DFT results

Task: estimate the r2SCAN result for Mn3Cu5 (P2/m).
Answer: net spin moment 0.00 μ_B/atom

Task: estimate the WC result for orthorhombic LiMnAsO (Pmma).
Answer: formation enthalpy -1.13 eV atom⁻¹

Task: estimate the MS1 result for rhombohedral Na2ZrSeO6 (R-3) (under biaxial strain of -1% in the (0001) plane).
Answer: energy relative to the unstrained structure 1.816 meV per atom and average in-plane stress (tensile positive) -3.010 GPa

Q: What does r2SCAN give for Fe8Co4SiGe3 (P-43m)?
A: The net spin moment is 1.46 μ_B/atom.

Q: What does HSE06 give for monoclinic C3H6CrN2O6 (P2_1/m) (at a pressure of 0.5 GPa)?
A: The calculated energy gap is 2.83 eV.

Task: estimate the LDA result for tetragonal YPt2Ni (P4/mmm).
Answer: net spin moment 0.04 μ_B/atom

Q: What does r2SCAN give for monoclinic PdNiGe2 (P2_1/m) (at a pressure of 3 GPa)?
A: The DOS near EF (about ±0.2 eV) is 0.316 states/eV per atom.

Task: estimate the r2SCAN result for cubic Fe13Ge3 (Pm-3m) (ε_[110] = -0.75%, uniaxial).
Answer: volume 12.0 A^3/atom

Task: estimate the PBEsol result for hexagonal SrRu2O6 (P6_3/mcm).
Answer: volume 13.5 A^3/atom

Q: What does BEEF-vdW give for orthorhombic Ba4Sr6PdAu (Pmmm)?
A: The DOS near EF (about ±0.4 eV) is 1.108 states/eV per atom.

Task: estimate the HSE06 result for tetragonal AgCdPS4 (I-4) (at the lattice parameters of NaCdPS4) (remark: doubtful).
Answer: harmonic average of the effective mass of holes over crystal directions 1.033 mₑ

Task: estimate the PET-OMat-S (machine-learned potential) result for Ru3Co2 (I4/mmm) (-1.2% uniaxial strain along [001]).
Answer: volume 12.6 A^3/atom

Task: estimate the rVV10 result for triclinic C10H14O4Pt (P-1) (under biaxial strain of +0.5% in the (001) plane).
Answer: electron effective mass 2.96 mₑ

Q: What does r2SCAN give for hexagonal MoPd7 (P-6m2)?
A: The mass density is 11.73 g/cm^3, the mean nearest-neighbour (NN) spacing is 2.735 Å, the length of lattice vector a is 5.536 Å, the c is 4.486 Å and the mean Pd-site bond distance (CN = 12) is 2.762 Å.

Task: estimate the PBEsol result for monoclinic Li2InGa4 (C2/m).
Answer: mean Li-site bond distance (CN = 10) 2.826 Å

Task: estimate the r2SCAN result for tetragonal SrMg2Ag4 (I4/mmm) (ε_[110] = +1%, uniaxial) (remark: doubtful).
Answer: DOS near EF (about ±0.2 eV) 0.327 states/eV per atom